{"formula": "Fe3Ti3Ge2Si", "sg": "P-62m, hexagonal", "xc": "r2SCAN", "remark": "metallic, and in good metals electrons carry most of the heat", "bulk over shear modulus": 1.64, "longitudinal sound speed [km/s]": 6.43, "transverse sound speed [km/s]": 3.73, "mean sound speed [km/s]": 4.14, "Debye temperature [K]": 515, "minimum lattice thermal conductivity [W/(m K)]": 1.4}